{"compound": "clean (0001) facet of Ru", "system": "reaction MoO2(acac)2 → MoO2(acac)* + acac* (MoO2(acac)2 = bis(acetylacetonato)dioxomolybdenum), 1.57 nm² supercell, gas pressure 10 Pa", "method": "transition-state theory on optB88-vdW//r2SCAN+rVV10", "remark": "r2SCAN+rVV10 missed its lab check on sticking probabilities; a bond of the adsorbed molecule is much longer than in the gas; a higher saddle may lie on the way; an unconfirmed saddle; with estimated vibrations", "base-10 logarithm of the unimolecular rate constant from the adsorbed state in s⁻¹ at 250 °C": 8.3}
{"compound": "SiOCH, modeled as methylated amorphous SiO₂ with 2.8 Si-CH₃ and 1.4 OH per nm²", "system": "reaction O-[C3H9Si]* + Si(OH)(OtBu)3 → O-Si(OtBu)3* + [C3H9Si]OH (Si(OH)(OtBu)3 = tris(tert-butoxy)(hydroxy)silane) at a full inhibitor layer of (dimethylamino)trimethylsilane (bound by SiMe3(NMe2) + H* → SiC3H9* + C2H7N; 0.7 per nm²), 1.45 nm² supercell, gas pressure 10 Pa", "method": "transition-state theory on optB88-vdW//r2SCAN+rVV10", "remark": "not checked against measurements; a higher saddle may lie on the way; from a constrained structure, not a true saddle; one patch of a glass that a learned potential made; the slab may have a lower form; with estimated vibrations", "base-10 logarithm of the unimolecular rate constant from the adsorbed state in s⁻¹ at 250 °C": -19.6}
{"compound": "hydroxylated m-HfO₂(-111) (2.3 terminal OH/nm², 2.3 bridging OH/nm²)", "system": "reaction O-H* + Ru(dmbd)(CO)3 → O-Ru(CO)3(dmbd·H)* (Ru(dmbd)(CO)3 = tricarbonyl(2,3-dimethylbutadiene)ruthenium), 1.31 nm² supercell, gas pressure 10 Pa", "method": "transition-state theory on HSE06-D3(BJ)//r2SCAN+rVV10", "remark": "r2SCAN+rVV10 missed its lab check on sticking probabilities; a lower path may exist; with estimated vibrations", "base-10 logarithm of the unimolecular rate constant from the adsorbed state in s⁻¹ at 250 °C": -5.7}
{"compound": "clean (110) facet of W", "system": "reaction [C6H5N]H* + Ta(NtBu)(NMe2)3 → [C6H5N]Ta(NtBu)(NMe2)2* + HNMe2 (Ta(NtBu)(NMe2)3 = (tert-butylimido)tris(dimethylamido)tantalum) at a full inhibitor layer of aniline (bound by aniline → C6H6N* + ½ H2; 2.7 per nm²), 1.48 nm² supercell, gas pressure 10 Pa", "method": "transition-state theory on rev-vdW-DF2//r2SCAN+rVV10", "remark": "not checked against measurements; with estimated vibrations", "base-10 logarithm of the unimolecular rate constant from the adsorbed state in s⁻¹ at 250 °C": -3.0}
{"compound": "clean (111) facet of Cu", "system": "reaction [C4H9S]* + SiH3(NSi2H6) → NSi2H6* + [C4H9S]SiH3 at a full inhibitor layer of butanethiol (bound by BuSH → C4H9S* + ½ H2; 6.1 per nm²), 1.48 nm² supercell, gas pressure 10 Pa", "method": "transition-state theory on rev-vdW-DF2//r2SCAN+rVV10", "remark": "not checked against measurements; a surface atom is drawn up, over an unknown barrier; from a constrained structure, not a true saddle; with estimated vibrations", "base-10 logarithm of the unimolecular rate constant from the adsorbed state in s⁻¹ at 250 °C": -37.4}